Task: estimate the RPBE result for Zn at the Σ5 [001] symmetric tilt grain boundary with (210) boundary plane in fcc Ir (1.21 solute atoms per nm²) (remark: the same calculation in r2SCAN missed its lab check).
Answer: segregation energy at the most stable site, relative to the most stable site in bulk Ir (negative = bound) -0.35 eV